First-principles data

According to r2SCAN+D4, rhombohedral Ti (R3̄m) has a G of 48 GPa and a tensile modulus of 127 GPa. As measured, Ti (P63/mmc) has a shear modulus of 45 GPa (polycrystal, 298 K, commercial purity, grade 1, typical, torsion). As measured, Ti (α (hcp), P63/mmc) has a Young's modulus of 107 GPa (298 K).
According to r2SCAN+rVV10, As4S3 (P21/m) has a G of 6 GPa and a tensile modulus of 16 GPa.
According to r2SCAN+rVV10, InAlSb2 (R3m) has a G of 27 GPa and a tensile modulus of 68 GPa.
At the r2SCAN meta-GGA level, orthorhombic Sc₄SiS₂ (Cmcm) shows a G of 52 GPa and a tensile modulus of 132 GPa.
At the r2SCAN meta-GGA level, trigonal Mn-Fe-Ru-Ga compound MnFeRu₂Ga₂ (P3̄m1) shows a G of 56 GPa and a tensile modulus of 152 GPa.
At the r2SCAN meta-GGA level, hexagonal scandium vanadium boride (Sc₃VB₈) (P6/mmm) shows a G of 218 GPa and a tensile modulus of 482 GPa.
According to r2SCAN meta-GGA, triclinic Al₇O₃(PO₄)₅ (P1) has a G of 29 GPa and a tensile modulus of 71 GPa.
According to r2SCAN meta-GGA, Sc2GaSi (Amm2) has a G of 67 GPa and a tensile modulus of 163 GPa.